a-AlOF, ligand transfer F* + SiBr4 → Br* + SiFBr3, which hands Br to a top Al atom (originally bonded to 4 F and 2 O), cell area 1.39 nm²
functional: r2SCAN+rVV10
remark: one site of one small amorphous model; the starting site has a lower form
equilibrium length of the newly formed Br-Al bond in the optimized product structure: 2.75 angstrom